{"formula": "sphalerite-type GaN with Zn and W occupying 25% and 8.33% of the cation sublattice, respectively", "case": "zero external stress, random alloy modelled by one Ga32Zn12W4N48 SQS", "xc": "HSE06 on r²SCAN+rVV10 geometries", "remark": "this method missed its lab check", "computed band gap E_g (counting any defect levels) [eV]": 1.84}
{"formula": "Pd-atom interstitial in amorphous SiCN:H film material with hydrogen concentration of 39 at.%", "case": "mean of per-cell minimum-energy sites", "xc": "PBEsol on r²SCAN geometries", "remark": "not checked against measurements; the glass is a bond-switching model", "(+2/0) defect level above the top of the valence band [eV]": 0.32, "(0/−1) defect level above the top of the valence band [eV]": 3.02}
{"formula": "α-quartz silicon dioxide", "sg": "No. 154", "case": "pair made of an interstitial H atom and Si-site P (H_i–P_Si), spin magnetic moments of 1 and 0 μB in charge states +1 and 0, respectively, metastable in charge state 0", "xc": "HISS", "remark": "it has rearranged away from the named sites; one charge is never the lowest (negative U); this method missed its lab check", "(+1/0) defect level above the top of the valence band [eV]": 3.49, "(+1/0) defect level below the bottom of the conduction band [eV]": 5.48}
{"formula": "H-terminated Ge(111)", "case": "reaction GeH4(g) + H* → GeH3* + H2(g) (exchange with a surface group; the molecule's Ge atom gives one of its own H atoms to the leaving group, and takes the surface's) at a surface Ge atom, periodic surface cell, 1.25 nm²", "xc": "transition-state theory on HSE06-D3(BJ)//r²SCAN+rVV10", "remark": "not checked against measurements", "base-10 logarithm of the per-site rate (s⁻¹, per free site) of barrier crossing from the gas at 1 Torr and 300 °C": -11.8, "base-10 logarithm of the per-site rate (s⁻¹, per free site) of barrier crossing from the gas at 1 Torr and 400 °C": -9.2, "base-10 logarithm of the per-site rate (s⁻¹, per free site) of barrier crossing from the gas at 1 Torr and 500 °C": -7.3, "log10 k_ads→TS (k in s⁻¹) at 300 °C": -4.7, "log10 k_ads→TS (k in s⁻¹) at 400 °C": -2.0}
{"formula": "Ir in place of one Nb atom 0.7 Å below the Si-terminated NbSi2(10-12) surface", "xc": "RPBE on rescaled rev-vdW-DF2 geometries", "remark": "the same calculation in rev-vdW-DF2 missed its lab check on pure metals", "Ir-for-Nb substitution energy vs. solid iridium and niobium [eV]": -0.25, "solute segregation energy (zero at the corresponding site 4.1 Å deep, negative where this site is more stable) [eV]": -1.21}
{"formula": "ordered Ga0.125Al0.875N", "sg": "No. 8", "case": "Al-site Sc (Sc_Al), chemically ordered alloy, 2a site, 4 N neighbors, mean bond length 1.90 Å, elemental reservoirs", "xc": "rev-vdW-DF2 with HSE06 band edges", "remark": "not checked against measurements", "defect formation energy at mid-gap [eV]": 0.20, "equilibrium charge state for a mid-gap Fermi level [e]": 0.00}
{"formula": "an O vacancy holding one H in amorphous In-W oxide (In:W = 14:1)", "xc": "DD-PBE0", "remark": "a learned potential made the glass; not checked against measurements; single trapped electrons weren't searched, and may be lower in hybrids; some of its traps are shallow in r2SCAN, and may ionise in a larger cell; leaves out sites that trap nothing; at some sites another trap is over 1 eV lower", "standard deviation among sites of the thermodynamic charge transition level (+1/-1) [eV]": 0.31, "site-to-site standard deviation of the +1/-1 thermodynamic transition level, allowing any energy-lowering hop in each charge state [eV]": 0.23}
{"formula": "interstitially incorporated Ru in amorphous Ge2As3Se5", "case": "q = -1, ensemble mean over amorphous models, lowest-energy site in each", "xc": "DFT (r2SCAN)", "remark": "a learned potential made the glass; the guest binds to a flaw of the glass in some cells", "Bader charge on the Ru atom [e]": 0.24, "net spin magnetization [μ_B]": 1}
{"formula": "tetragonal BTO", "case": "Ba-site Ir (Ir_Ba)", "xc": "r²SCAN with HSE06 band edges", "remark": "the perfect host is probably unstable at 0 K; a charge may not be stable; such peaks were too low in GaN", "PL band maximum ħω_max for radiative capture of a CBM electron in charge state +2 [eV]": 1.16}
{"formula": "initially bare anatase TiO2(101) surface at an adsorbed HCl coverage of 7.8 nm⁻²", "case": "1.16 nm^2 surface supercell", "xc": "r²SCAN+rVV10", "remark": "a rebuilt layer, which a real surface needn't reach", "mean Bader charge before the modification, lifted surface O bonded to 2 H of the added atoms [e]": -1.04, "⟨q_Bader⟩ after modification, lifted surface O bonded to 2 added H [e]": -1.20}
{"formula": "Ni2Al3", "sg": "No. 164", "case": "bound P–vacancy pair, with the vacancy on the Ni site,, P coordinated by 8 Al and 3 Ni", "xc": "DFT (r2SCAN)", "P LVM energy (lowest of 3 modes, fixed host) [meV]": 26, "ħω_2 of P in the frozen host (ω_1 ≤ ω_2 ≤ ω_3) [meV]": 26, "energy of the highest of the three local vibrational modes of P in a frozen host lattice [meV]": 29}
{"formula": "reaction Rh(hfac)(CO)2* + H* → Rh(CO)2* + Hhfac* on Rh(111) precovered with 7.6 H per nm²", "case": "1.57 nm² cell, Hhfac: hexafluoroacetylacetone (enol), hfac: hexafluoroacetylacetonate", "xc": "r²SCAN+rVV10//rev-vdW-DF2", "remark": "the same calculation in rev-vdW-DF2 missed its lab check on clean surfaces' barriers; the barrier may be too low, as DFT didn't follow the whole path; DFT didn't follow the whole path; the slab's lower magnetic state isn't used", "activation energy relative to the separately adsorbed reactants [eV]": 1.21}